Simulation summary

formula; space group; functional; bulk modulus [GPa]
VO2F·H2O; P1; r2SCAN+rVV10; 42